Calculated properties

compound, symmetry, system, functional, DOS within ~0.4 eV of E_F [states/eV per atom]
monoclinic Ca2 Nb3 O8, C2/m, "Ta_Nb center (site 2 of 2), substitution level 1/6", PBEsol, 0.263